| formula | space group | theory | remark | max. atomic moment [Bohr magnetons] | net magnetization [T] | energy of the lowest non-ferromagnetic order relative to the ferromagnetic state [meV per magnetic atom] |
|---|---|---|---|---|---|---|
| EuSnI4 | P2/m | r2SCAN | the magnetic order is undecided | 6.93 | 0.30 | 0.0 |